Computed values

Calculations on PbSc2ZrO6 (R32) with PBEsol yield a unit-cell edge length a of 5.647 Å, a length of lattice vector c of 13.76 Å, a density ρ of 6.349 g/cc and a mean nearest-neighbour distance of 2.051 Å.
With PBE, we obtain for tetragonal BaNi2GeSn (I4mm) (under uniaxial strain of +1% in the [110] direction) an average lateral strain of -0.422 %.
With PBEsol, we obtain for trigonal YScGaN3 (P3m1) an electron band mass of 0.35 m₀.
Calculations on a sheet of WReS4 (+2% uniaxial strain along a shortest lattice vector) with LDA yield a workfunction of 4.49 eV.
With r²SCAN, we obtain for monoclinic HfTa2NbC4 (Cm) a DOS near E_F (about ±0.2 eV) of 0.289 states/eV per atom.
Calculations on IrCo2Ag (P3m1) with PET-OMat-S (machine-learned potential) yield a ΔE_f of 0.21 eV/atom.
With r²SCAN, we obtain for cubic ZnCd3O4 (P-43m) a ΔE_f of -1.28 eV/atom.
With r²SCAN, we obtain for WMo2 (I4/mmm) a DOS near E_F (about ±0.2 eV) of 0.507 states/eV per atom and a mean carrier speed at the Fermi energy of 7.657 10⁵ m/s.
Calculations on rhombohedral PtNi2TeO6 (R3) (under uniaxial strain of -0.8% in the [11-20] direction) with MACE-MPA-0 (machine-learned potential) yield a cell volume per atom of 11.8 Å³/atom.
Calculations on trigonal ScCu2AlO4 (P-3m1) with LDA yield a cell volume per atom of 10.9 Å³/atom.
Calculations on orthorhombic Mg3PtSe2Te2 (Pmmm) with MS2 yield a DOS near E_F (about ±0.2 eV) of 0.314 states/eV per atom.
Calculations on trigonal Ge2Ga2Te5 (P-3m1) with WC (remark: doubtful: it includes the strain energy of another functional's geometry) yield a ΔE_f of -0.14 eV/atom.
Calculations on cubic strontium ferrate(IV) with PBEsol yield a DOS near E_F (about ±0.2 eV) of 0.225 states/eV per atom, a degree of spin polarisation around E_F of -29.44 %, a Hill-averaged shear modulus G_H of 102.1 GPa, a modulus of elasticity (Hill average) of 255.0 GPa, an elastic stiffness coefficient c11 of 290.1 GPa and an elastic stiffness coefficient c12 of 108.1 GPa.
Calculations on β-chromic phosphate (biaxial ε_∥ = +1.5%, (001) plane) with r²SCAN (remark: not the ground state) yield an electron band mass of 1.30 m₀.
Calculations on PbZn2I6 (R3m) with PBE+D3(BJ) yield an electron band mass of 0.41 m₀.
With r²SCAN, we obtain for orthorhombic MgZn3O4 (Amm2) (-2.4% uniaxial deformation along [010], cell otherwise fixed) a mean nearest-neighbour distance of 1.952 Å, a minimum first-shell distance around O of 1.944 Å and a largest O–ligand distance in the first coordination shell of 1.969 Å.